When a free-standing 2D crystal of PbBi$_2$Te$_4$ is calculated with rev-vdW-DF2, the ionization potential (IP) is 5.57 eV.
When a free-standing 2D crystal of InSbSe$_2$Te (double layer, interlayer rotation 180°, Te at the Se top site) is calculated with DFT-HSE06, the calculated E$_{gap}$ is 0.19 eV.
We ran PET-MAD-S 1.6 (machine-learned potential) on VWSi$_2$C$_4$ (space group P3m1) ((1,1) superlattice) and found that its Hill shear modulus is 101.9 GPa, its Hill-averaged Young's modulus is 266.0 GPa, its max. Γ phonon freq. (computed cell) is 792.1 cm^-1, its Poisson's ratio from the Hill-averaged bulk and shear moduli is 0.306, its longitudinal wave speed c$_L$ in a polycrystal is 7.602 km s⁻¹ and its shear sound speed (polycrystalline) is 4.022 km s⁻¹.
When NiCuAl$_2$ (space group P4/mmm) is calculated with PET-OMat-S (machine-learned potential), the bulk modulus B$_0$ is 137 GPa.
When TiNiCo$_2$Si$_2$ (space group Pmc2$_1$) ((1,1) superlattice) is calculated with DFT-PBE (remark: doubtful: it includes the strain energy of another functional's geometry), the ΔE$_f$ is -0.57 eV atom⁻¹.
When RuOs (space group P$\bar{6}$m2) ((1,1) superlattice) is calculated with DFT-PBE, the ρλ product along [001] is 4.112 10⁻¹⁶ Ω m².
We ran revPBE+D3(BJ) on a sheet of GaSe (two layers, turned 180°, Se over a hollow) and found that its electron affinity χ is 3.76 eV.
When Zr$_3$CN (space group R$\bar{3}$) is calculated with DFT-PBEsol, the ΔE$_f$ is -1.15 eV atom⁻¹.